| Formula | Symmetry | System | Theory | Remark | Result |
|---|---|---|---|---|---|
| tetragonal Ta2W2Al | No. 139 | - | PET-OMat-S (machine-learned potential) | - | bulk modulus 211 GPa |
| AuAg2 | C2/m | - | r²SCAN | - | volume 17 Å³ per atom |
| Ru2GeAl | P4/mmm | - | PET-OMat-S (machine-learned potential) | - | formation energy -0.5 eV per atom |
| La2SbSe | R-3m | - | PBEsol | - | density of states within about 0.2 eV of the Fermi level 0.444 states/eV per atom; mean Fermi velocity 5.468 10⁵ m/s; shear modulus (Hill average) 34.97 GPa; Young's modulus (Hill average) 89.14 GPa; elastic constant C11 111.4 GPa; elastic constant C12 34.92 GPa |
| tetragonal Ba2Sr2ZnAu | No. 115 | - | PBEsol | - | formation energy -0.2 eV per atom |
| tetragonal Al2TeSe4 | No. 87 | at 0.5 GPa | r²SCAN | without LO-TO splitting | highest zone-center phonon frequency 420 cm⁻¹ |
| hexagonal BaZn2 | No. 191 | - | HSE06 | - | calculated band gap 0.0 eV |
| cubic VCr3 | No. 225 | - | LAK | - | density of states within about 0.2 eV of the Fermi level 0.522 states/eV per atom; mean Fermi velocity 5.257 10⁵ m/s |
| Mg2YAg | F-43m | - | HSE06 | - | formation energy -0.2 eV per atom |
| Ti2VC3 | P4/mmm | - | HISS | - | calculated band gap 0.0 eV |
| Hf2GeN | P63/mmc | on the lattice of Ti2GeN | PBEsol | - | resistivity at 300 K 10 μΩ cm |
| cubic Cu3GeN | No. 221 | - | r²SCAN | - | formation energy 0.4 eV per atom |